Task: estimate the optB88-vdW//rev-vdW-DF2 result for the reaction Ru(acac)3* → Ru(acac)2* + acac* on Ru(0001) precovered with 0.6 acac per nm² (1.59 nm² cell, acac: acetylacetonate) (remark: the same calculation in rev-vdW-DF2 missed its lab check on clean surfaces' barriers; the barrier may be too high, as the path starts above the reactants' lowest state; DFT didn't follow the whole path).
Answer: activation energy from the adsorbed reactant 0.97 eV

Q: What does rev-vdW-DF2 give for the elementary step MoCl5* → MoCl4* + Cl* on β-Mo2N(001) (Mo/N termination) (remark: this method missed its lab check; it probably has a faster way to split)?
A: The activation energy from the adsorbed reactant is 0.33 eV and the saddle-point energy with respect to the gaseous reactant is -6.41 eV.